[r²SCAN] Cu2NiZn3 (P4/mmm), (110) face, 5.6 Å thick film: work function = 4.42 eV